Simulation summary

| formula | space group | functional | mean Bader basin volume (Cs) [Å³] | mean Bader basin volume (Cr) [Å³] | mean Bader basin volume (Se) [Å³] |
|---|---|---|---|---|---|
| triclinic CrCsSe3 | P-1 | r2SCAN+rVV10 | 37.5 | 11.1 | 34.0 |